Computed values

Crystal; Space group; Case; Theory; Remark; Result
beta-Si3N4; P6_3/m; (Va_N + Va_Si) complex, N site with 3 Si ligands, mean bond length 1.73 Å, net spin moment 1 μB when the charge is -2 and 0 μB when it is -3; HISS; "one charge is never the lowest (negative U); such values missed their lab check"; "E_rel (q = -2, from the q = -3 geometry) 0.94 eV; electron–phonon coupling strength (Huang–Rhys factor) in charge state -2, from the geometry of charge state -3 14; effective mode energy in charge state -2, one-dimensional -2/-3 configuration coordinate 61 meV; E_rel (q = -3, from the q = -2 geometry) 1.02 eV; electron–phonon coupling strength (Huang–Rhys factor) in charge state -3, from the geometry of charge state -2 14; effective mode energy in charge state -3, one-dimensional -2/-3 configuration coordinate 64 meV"
alpha-Al2O3; -; point defect Fe_Al, N↑ − N↓ equivalent to 3 μB at q = +2 and 2 μB at q = +1; HISS; such values missed their lab check; "E_rel (q = +2, from the q = +1 geometry) 0.89 eV; electron–phonon coupling strength (Huang–Rhys factor) in charge state +2, from the geometry of charge state +1 11; effective mode energy in charge state +2, one-dimensional +2/+1 configuration coordinate 71 meV; E_rel (q = +1, from the q = +2 geometry) 0.95 eV; electron–phonon coupling strength (Huang–Rhys factor) in charge state +1, from the geometry of charge state +2 11; effective mode energy in charge state +1, one-dimensional +2/+1 configuration coordinate 76 meV"
InGaZnO4; P2/m; point defect N_i, cation-ordered structure, total magnetic moment 2 μB for q = +1 and 1 μB for q = 0, metastable configuration at q = +1; r²SCAN; "one charge is never the lowest (negative U); such values missed their lab check"; "E_rel (q = +1, from the q = 0 geometry) 1.01 eV; electron–phonon coupling strength (Huang–Rhys factor) in charge state +1, from the geometry of charge state 0 30; effective mode energy in charge state +1, one-dimensional +1/0 configuration coordinate 28 meV; E_rel (q = 0, from the q = +1 geometry) 1.23 eV; electron–phonon coupling strength (Huang–Rhys factor) in charge state 0, from the geometry of charge state +1 35; effective mode energy in charge state 0, one-dimensional +1/0 configuration coordinate 31 meV"
zinc-blende SiGe; F-43m; interstitial H, an ordered alloy, net spin 1 μB at charge 0 and 0 μB at charge -1; r²SCAN; "one charge is never the lowest (negative U); depends on the cell's size; from an extrapolated curve; such values missed their lab check"; "E_rel (q = 0, from the q = -1 geometry) 0.04 eV; electron–phonon coupling strength (Huang–Rhys factor) in charge state 0, from the geometry of charge state -1 2.3"